HSE06 gives AlCoIrMn in P4/nmm (+0.8% uniaxial strain along [001]) a magnetic moment of 1.3 μB/atom.